Simulation summary

Ti3RbN4 [P6_3/mmc, no. 194] by r²SCAN -> net magnetic moment 0.0 μB/atom
NiZn2 [Pnma] by r²SCAN -> net magnetic moment 0.0 μB/atom
LiMg2MnN4 [Pmn21], no spin by r2SCANh -> formation energy -0.4 eV/atom
CaPbMgTe3 [P3m1] by r²SCAN -> formation energy -1.1 eV/atom
Ti5Hf4Sr6O24 [Cm, no. 8] by r²SCAN -> density 6.24 g/cm³, energy above competing phases 31 meV/atom, cohesive energy 6.81 eV/atom
Zr19Te20 [Pm, no. 6] by r²SCAN -> volume 25 Å³/atom
MgLi2Cl4 [Fd-3m, no. 227] by r2SCAN+rVV10 -> share of the positive part of the expansion at 300 K that modes with a negative Grüneisen parameter cancel, by r2SCAN 0.00 %
MgSO4 [I4_1/a, no. 88] by HSE -> calculated least direct gap 7.59 eV